Simulation summary

zero-bias junction of w-ZnO(0001) with C-terminated TiC(111) on both sides, sharp-interface monodomain model, 8 cation planes, TiC (NaCl prototype, Fm-3m) strained to the film's in-plane cell; LDA on r²SCAN+rVV10 geometries (remark: the same calculation in HSE06 missed its lab check; the electrode is strained by up to 5.7%; an electrode reconstructed; sensitive to the k-mesh; a band edge is near the Fermi level in r2SCAN+rVV10, so carriers may spill into the film); electron barrier (interface that the polarization points away from): -1.29 eV; electron barrier (interface that the polarization points toward): -0.50 eV; hole barrier (interface that the polarization points away from): 2.05 eV; hole barrier (interface that the polarization points toward): 1.25 eV
OH-terminated α-cristobalite SiO2(101) with 4.9 OH nm⁻² as single silanols, reaction O-Al(iBu)2* + H2O → O-Al(iBu)(OH)* + isobutane (co-reactant's ligand exchange; following O-H* + Al(iBu)3 → O-Al(iBu)2* + isobutane; the grafted Al is bonded to one O and one OH of the surface), 1.63 nm² supercell; HSE06-D3(BJ)//r²SCAN+rVV10; lowest unoccupied level of the slab (after the step, with any gaseous product gone, relative to vacuum): -1.33 eV
anatase TiO2 (I41/amd, no. 141), substitutional vanadium on the Ti site, charge +2, spin 1/2, about C1 symmetry, nucleus: O with 1 V at 1.79 Å and 2 Ti at 2.08 to 2.10 Å, 2.62 Å from the atom with the most spin; r²SCAN on HSE06 geometries (remark: a lower, rearranged state exists); quadrupole coupling eQVzz/h of ¹⁷O: -1.96 MHz; net spin on the atom (in its Voronoi cell): 0.056 electrons
ferroelectric Pca2_1 ZrO2(001) film sandwiched between W(110) electrodes under short-circuit conditions, 8 cation planes thick, bcc W strained to fit the film, abrupt single-domain model, polarization counted from cubic fluorite, with 1 O added for each outermost cation at its top interface, polarized toward the top interface; PBEsol on r²SCAN+rVV10 geometries (remark: not checked against measurements); shift of the top interface's electron barrier from the stoichiometric interface's: -0.56 eV
Pca2₁ ZrO2 with 6.25% Ga on cation sites, compensated by vacancies on 1.56% of O sites, (111) film, equibiaxial strain +2%, one SQS realization (Zr30Ga2O63), lowest unconstrained path found for polarization switching in 32 f.u.; r²SCAN+rVV10 (remark: not checked against measurements; the saddle is unconfirmed; may be too low); switching barrier: 50.9 meV per formula unit
cubic BN (F-43m) with Si on 3.12% of the N sites (2.7×10²¹ cm⁻³), periodic array of neutral dopants, at the undoped r2SCAN lattice, site symmetry 3m, no spin-orbit coupling; HSE06 on r²SCAN geometries (remark: not checked against measurements; another form is close in energy, and other methods may prefer it); band velocity relative to the undoped band's (corrected for the array's band folding, valence band, at the level that one hole per dopant would reach): 0.82; spectral weight kept by the unfolded band (valence band, at the level that one hole per dopant would reach): 68 %; share of the band on Si (valence band, at the level that one hole per dopant would reach): 1.4 %; share of the band on the replaced atom before doping (valence band, at the level that one hole per dopant would reach): 2.6 %
adsorbate-free Pd(111), reaction WF6 → WF5* + F* (dissociative adsorption), 1.05 nm² surface cell; r²SCAN+rVV10 (remark: r2SCAN+rVV10's magnetism here may be an artefact); W-F distance at the transition state (a bond that the reaction breaks): 2.82 Å; lower bound on the transition state's imaginary frequency: 73 cm-1
a-In–Ga–Zn–O with cation ratio In:Ga:Zn = 2:3:1, In atom (neighbours O at 2.16, 2.19, 2.20, 2.21, 2.23 and 2.34 Å; nearest metal Zn at 2.99 Å), quenched structure 3, no defects; LAK ΔSCF on r²SCAN geometries (remark: not checked against measurements; a learned potential made the glass); core-level In 3d binding-energy shift (relative to its element's mean in the defect-free film): 0.32 eV
F on O's site in amorphous Ga-Zn oxide (Ga:Zn = 1:5), Fermi level at the conduction band minimum, against ½F2 and ½O2; DFT (r2SCAN) (remark: a learned potential made the glass; not checked against measurements); standard deviation over sites of the formation energy (charge +1): 0.35 eV
aqueous Ti-O scission with H3PO4 as the etching species (Ti(OH)3-OTi(OH)3 cluster for TiO2), extra explicit waters: 4, etchant: 1 M, path: new group binds to the metal first; r²SCAN-D4/SMD//B3LYP-D4 (remark: this method missed its lab check; includes the metal's uptake of water; the metal may hold too few waters; forms with a further bridge, which can be much lower, were left out); Gibbs energy of the reactant complex relative to the separated reactants (25 °C): -32.8 kJ/mol; Gibbs energy of the first transition state relative to the separated reactants (Ti-O forms, 25 °C): -22.1 kJ/mol; Gibbs energy of the intermediate relative to the separated reactants (with the bond whole and a new group other than water on the metal, 25 °C): -47.8 kJ/mol; Gibbs energy of the second transition state relative to the separated reactants (Ti-O breaks, 25 °C): 2.5 kJ/mol; Gibbs energy of the product complex relative to the separated reactants (25 °C): -13.7 kJ/mol
Si, Ga at a substitutional site adjacent to a single vacancy (GaSi–VSi), most stable geometry for each charge state; hybrid DFT (HSE06) (remark: the spin is unsure; it may have changed its form); change in formation energy at -2% biaxial strain in the (001) plane in the most favourable orientation (charge -1, Fermi level at the valence band top): -390 meV
β-Si3N4(0001) terminated with 6.0 NH2/nm² and 6.0 NH/nm², etch step (*N)2(*NH)SiF + HCl(g) → (*N)(*NH)SiClF + *NH (HCl breaking the Si-N back bond (to *N)), 1.50 nm² surface cell; r²SCAN+rVV10 (remark: not checked against measurements); reaction energy (from the separated reactants to the product): 1.22 eV; reaction energy (from the separated reactants to the product, at the best site found): 0.50 eV
C (Fd-3m, no. 227), interstitial H at the 90° Shockley partial, Burgers vector 1/6⟨112⟩, line along ⟨110⟩, glide plane (111), core structure: glide set, with the double-period reconstruction, one defect per 10.1 Å of line; DFT (r2SCAN); distance from H to its nearest atom (in the bulk, charge 0): 1.13 Å; Löwdin charge of H (in the bulk, charge 0): 0.22 e; Hirshfeld moment of H (in the bulk, charge 0): 0.04 μB; relaxation volume (in the bulk, charge 0): 5.0 Å³
single Zr adatom at a close-packed step of fcc Co(100); transition-state theory on RPBE (remark: the same calculation in r2SCAN+rVV10 missed its lab check on barriers); rate per path of descending the step by a hop (25 °C): 3.8e-05 s⁻¹; rate per path of descending the step by a hop (100 °C): 0.085 s⁻¹; rate per path of descending the step by a hop (250 °C): 550 s⁻¹; rate per path of descending the step by a hop (400 °C): 71000 s⁻¹
hydroxylated monoclinic HfO2(-111) with terminal and bridging OH densities of 2.3 and 2.3 nm⁻² respectively, band of the O-H stretch of hydrogen-bonded OH bonded to two Hf (the higher in wavenumber of 2 such; one mode per cell) at the reacting site after the step O-H* + Si(nPr)Cl3 → O-Si(nPr)Cl2* + HCl, cell area 1.3 nm²; r²SCAN+rVV10 (remark: the product may have lower forms); mean length of the stretching bonds: 0.982 Å; Cartesian force constant between the bond's two atoms (along the bond): 40.0 eV/Å²; hydrogen-bond length from H to O: 1.87 Å
ligand redistribution ReF6(g) + SiCl4(g) → ReClF5(g) + SiCl3F(g); transition-state theory with Eckart tunneling on r²SCAN-D4//ωB97X-D3(BJ) (remark: not checked against measurements; strong spin-orbit coupling is left out); log10 of the rate constant in cm³ molecule⁻¹ s⁻¹ (100 °C, high-pressure limit): -31.7; log10 of the rate constant in cm³ molecule⁻¹ s⁻¹ (200 °C, high-pressure limit): -28.2; log10 of the rate constant in cm³ molecule⁻¹ s⁻¹ (300 °C, high-pressure limit): -25.8; log10 of the rate constant in cm³ molecule⁻¹ s⁻¹ (400 °C, high-pressure limit): -24.2
HfZrO4 (Pc, no. 7), substitutional F on the O site adjacent to substitutional Ti on the Hf site (FO–TiHf), polar orthorhombic phase, Hf and Zr in alternate (001) planes, charge 0, spin 1/2, on the O site with 2 Hf and 1 Zr at a mean 2.11 Å, about C1 symmetry, nucleus: Ti with 6 O at 2.02 to 2.43 Å and 1 F at 2.15 Å, part of the defect and with the most spin; r²SCAN on HSE06 geometries (remark: transition-metal guests' couplings missed their lab check; much of the isotropic part may be the PAW potential's error; the orbital term is left out, and may be large; in a test radical the isotropic part was over 25% off the all-electron value); isotropic ⁴⁷Ti hyperfine coupling a: 26.3 MHz
decomposition of surface-bound CH3CH2I to surface-bound CH3CHI and H on Ru(0001) with 5.9 coadsorbed CH3 per nm², surface cell area 1.02 nm²; harmonic transition-state theory on r²SCAN+rVV10//rev-vdW-DF2 (remark: the same calculation in rev-vdW-DF2 missed its lab check on clean surfaces' barriers; the barrier may be too high, as the path starts above the reactants' lowest state); log10 of the forward rate constant in s⁻¹ (200 °C): 4.7; log10 of the forward rate constant in s⁻¹ (300 °C): 6.0; log10 of the forward rate constant in s⁻¹ (400 °C): 6.9
free-standing 2H-MoSe2 monolayer with an adsorbed Zr atom; dielectric-dependent range-separated hybrid r²SCAN; most stable charge with Fermi level in mid gap: 1 e; highest stable charge: 2 e; lowest stable charge: -1 e
a-In–Ga–Zn–O with cation ratio In:Ga:Zn = 3:2:1, O atom (of a hydroxyl; neighbours Ga at 1.93 Å (which has 5 O), In at 2.23 Å (6 O); H at 0.987 Å; 0.99 Å from the defect) at interstitial H (charge +1; as a hydroxyl; nearest metals Ga at 2.4 Å, In at 2.6 Å, Ga at 2.7 Å, Ga at 3.1 Å and Ga at 3.2 Å); r²SCAN with half a core hole (remark: such values missed their lab check; a learned potential made the glass; includes a lasting rearrangement of the glass); shift of the onset of the O K-edge absorption (relative to the same atom without the defect): 2.29 eV; shift of the centroid of the O K-edge absorption (relative to the same atom without the defect): 1.48 eV
amorphous Al2O3 surface with OH at an areal density of 7.2 nm⁻², C atom (in a molecule with no bond to the surface; bonded to 3 C and Ru; one of 3 alike) of intact adsorbed (2,4-dimethylpentadienyl)(ethylcyclopentadienyl)ruthenium, 0.90 nm⁻² coverage; r²SCAN on r²SCAN+rVV10 geometries (remark: one small patch, and a learned potential made the glass; the surface is metastable, as it has a lower form); Bader charge of C (ground state): -0.12 e; Bader charge of C (with the core hole, counting its charge): -1.18 e; adsorbate's gain of Bader electrons with the core hole (which overstates the charge transfer): 0.06; range of the initial-state C 1s shifts over the like atoms (highest less lowest): 0.24 eV
α-quartz GeO2 (P3121), Sc on Ge's site; DD-RSH-CAM; distance from the Sc atom to its nearest neighbour, O (charge +3): 1.84 Å; displacement of the Sc atom from the lattice site (charge +3): 1.57 Å; distance from the Sc atom to its nearest neighbour, O (charge 0): 1.89 Å; displacement of the Sc atom from the lattice site (charge 0): 0.36 Å; distance from the Sc atom to its nearest neighbour, O (charge -1): 1.93 Å; displacement of the Sc atom from the lattice site (charge -1): 0.15 Å
gaseous MoCl5(NCO), name: pentachloro(isocyanato)molybdenum; binary-encounter-Bethe (BEB) theory on Hartree-Fock orbitals with an ωB97M-V threshold (remark: not checked against measurements); electron-impact ionization rate coefficient (Maxwellian electrons, kT = 2 eV): 2.6e-16 m³/s
a-InGaO (In:Ga = 1:2), O atom (bonded to 1 In and 2 Ga at 1.83 to 2.14 Å) (the higher in coupling of 2 such), quenched structure 8, no defects; LAK on r²SCAN geometries (remark: such values missed their lab check; a learned potential made the glass); quadrupole coupling C_Q of ¹⁷O: 5.47 MHz
gaseous AlEt3, name: triethylaluminium; binary-encounter-Bethe (BEB) theory on G0W0 levels//ωB97X-D3(BJ) (remark: not checked against measurements); total electron-impact ionization cross section at 70 eV: 22.2 Å²; total electron-impact ionization cross section at 100 eV: 21.2 Å²; total electron-impact ionization cross section at 200 eV: 16.3 Å²; total electron-impact ionization cross section at 500 eV: 9.36 Å²; total electron-impact ionization cross section at 1000 eV: 5.62 Å²
BN (F-43m, no. 216), substitutional S on the N site adjacent to H in an interstitial position (S_N–H_i), charge +1, spin 1/2, about Cs symmetry, nucleus: B with 3 N at 1.52 to 1.54 Å and 1 S at 1.78 Å, 2.57 Å from the atom with the most spin; hybrid DFT (HSE06) (remark: this charge is never the stable one); quadrupole coupling eQVzz/h of ¹¹B: 0.95 MHz; field-gradient asymmetry η: 0.31; net spin on the atom (in its Voronoi cell): 0.031 electrons; net s spin on the atom (in its PAW sphere): 0.004 electrons; net p spin on the atom (in its PAW sphere): 0.010 electrons
monoclinic ZrO2, substitutional Li on the Zr site (LiZr), C1 geometry, q = -3; DFT (r2SCAN); bond length Li-O (the shortest at the defect): 1.946 Å; net spin moment: 0 μB
Ru2Al3 (I4/mmm), Cu on Ru's site, rich limits set by the pure elements or spontaneous vacancies, ignoring other compounds; DFT (r2SCAN) (remark: not checked against measurements); solution energy (Ru-rich, Cu from bulk Cu): 1.21 eV; solution energy (Al-rich, Cu from bulk Cu): -0.70 eV
a free-standing (110) film of 6 cation layers cut from rutile (P42/mnm) TiO2, 2×1 cell, bare, doped with 1 La for Ti and 1 interstitial H per 38 Å² cell, dopants in the middle layers; one-shot HSE06 on r²SCAN+rVV10 orbitals and geometries (remark: not checked against measurements; the k-mesh can miss a band edge); ionisation energy (face with the higher vacuum level): 8.47 eV; ionisation energy (face with the lower vacuum level): 6.68 eV
clean InN(10-10) surface, reaction PH3(g) → PH2* + H* (dissociative adsorption; PH2 goes to the N atom and H to the In atom) at two bonded surface atoms (bare In and bare N), 1.61 nm² surface cell; rev-vdW-DF2//r²SCAN+rVV10 (remark: r2SCAN+rVV10 missed its lab check on barriers); activation barrier (from the adsorbed state): 0.77 eV; transition-state energy (relative to the separated reactants): -0.40 eV; reverse barrier: 1.57 eV
amorphous Si2N2O with 1.7 NH2, 3.4 OH and 3.4 NH per nm², after adsorbing 6.8 HF per nm², removal of one surface atom as NH3(g), 1.18 nm² cell; RPBE//r²SCAN+rVV10 (remark: not checked against measurements; a rebuilt layer, which a real surface needn't reach; an upper bound; one patch of a glass that a learned potential made; the starting surface has a lower form); removal energy (at the easiest site found, with any ligands taken from the surface): 0.26 eV
B diffusion along the coincidence interface of Mo(110) with β-Si3N4(0001), domain-matched at 15:2 surface unit cells, 19.5° twist, Si3N4 carrying strains of 3.6% and 1.5%; RPBE (remark: the same calculation in r2SCAN missed its lab check; an idealized interface; some host atoms leave their sites in the lowest form); segregation energy from its most stable site in bulk Mo (negative if bound): -2.01 eV